| Compound | Symmetry | Functional | Remark | Result |
|---|---|---|---|---|
| In2GaSb3 | No. 44 | PET-OMat-S (machine-learned potential) | - | minimum optical phonon frequency ω_min at the Γ point (imaginary modes negative) 35.54 cm-1 |
| zinc silicon nitride (ZnSiN2) | No. 156 | PET-MAD-S 1.6 (machine-learned potential) | - | minimum optical phonon frequency ω_min at the Γ point (imaginary modes negative) 180.8 cm-1 |
| MoCoSi | F-43m | SevenNet-0 (machine-learned potential) | - | minimum optical phonon frequency ω_min at the Γ point (imaginary modes negative) 140.3 cm-1 |
| Sr2ZrSnO6 | No. 87 | rigid-ion Morse (force field) | - | minimum optical phonon frequency ω_min at the Γ point (imaginary modes negative) -45.33 cm-1 |
| silver indium ditelluride (AgInTe2) | No. 160 | PET-OMAD-S (machine-learned potential) | - | minimum optical phonon frequency ω_min at the Γ point (imaginary modes negative) 24.67 cm-1 |
| Mg4ZnO5 | Immm | MACE-MPA-0 (machine-learned potential) | - | minimum optical phonon frequency ω_min at the Γ point (imaginary modes negative) 124.1 cm-1 |
| TaNbC2 | No. 187 | DFT-PBEsol | - | minimum optical phonon frequency ω_min at the Γ point (imaginary modes negative) 121.4 cm-1 |
| Li2LuBiS4 | C2/m | DFT-PBEsol | - | minimum optical phonon frequency ω_min at the Γ point (imaginary modes negative) 60.43 cm-1 |
| Sr2MoRuO6 | No. 87 | DFT-PBE | - | minimum optical phonon frequency ω_min at the Γ point (imaginary modes negative) -33.74 cm-1 |
| NiClI | No. 160 | DFT (LDA) | - | minimum optical phonon frequency ω_min at the Γ point (imaginary modes negative) 114.6 cm-1 |
| Pb3SSeTe | No. 44 | PET-OMat-S (machine-learned potential) | - | minimum optical phonon frequency ω_min at the Γ point (imaginary modes negative) -60.52 cm-1 |
| MgZnSe2 | No. 160 | SevenNet-0 (machine-learned potential) | - | minimum optical phonon frequency ω_min at the Γ point (imaginary modes negative) 60.63 cm-1 |
| ScInN2 | No. 123 | DFT (r2SCAN) | - | minimum optical phonon frequency ω_min at the Γ point (imaginary modes negative) 159.2 cm-1 |
| W2Mo5 | C2/m | EAM (force field) | - | minimum optical phonon frequency ω_min at the Γ point (imaginary modes negative) 137.0 cm-1 |
| Ga2AlAsSb2 | P3m1 | DFT-PBEsol | - | minimum optical phonon frequency ω_min at the Γ point (imaginary modes negative) 42.67 cm-1 |
| CuFeSe2 | P3m1 | DFT-PBE | - | minimum optical phonon frequency ω_min at the Γ point (imaginary modes negative) 53.62 cm-1 |
| HfWC | No. 156 | DFT-PBE | - | minimum optical phonon frequency ω_min at the Γ point (imaginary modes negative) 115.4 cm-1 |
| Ni2CuAl | No. 25 | EAM (force field) | doubtful: it relaxed to a cell whose proportions differ from the given one's by over 8% | minimum optical phonon frequency ω_min at the Γ point (imaginary modes negative) 108.4 cm-1 |
| Nb3Co8 | No. 12 | SevenNet-0 (machine-learned potential) | - | minimum optical phonon frequency ω_min at the Γ point (imaginary modes negative) 69.96 cm-1 |
| CdHgZn3S5 | R3m | PET-OMAD-S (machine-learned potential) | - | minimum optical phonon frequency ω_min at the Γ point (imaginary modes negative) 27.19 cm-1 |
| YNbO4 | P2/c | DFT-PBEsol | - | minimum optical phonon frequency ω_min at the Γ point (imaginary modes negative) 143.1 cm-1; direction-averaged optical dielectric constant 4.987; n_∞ (orientational average) 2.233 |
| ScSbSe2Te | No. 160 | PBE+D3(BJ) | - | minimum optical phonon frequency ω_min at the Γ point (imaginary modes negative) 52.23 cm-1 |
| MgScGaO4 | No. 160 | DFT-PBEsol | - | minimum optical phonon frequency ω_min at the Γ point (imaginary modes negative) 119.3 cm-1; direction-averaged optical dielectric constant 3.984; n_∞ (orientational average) 1.996; double refraction (n_e − n_o) -0.079 |
| CdInAlO4 | No. 160 | SevenNet-l3i5+D3(BJ) (machine-learned potential) | - | minimum optical phonon frequency ω_min at the Γ point (imaginary modes negative) 67.65 cm-1 |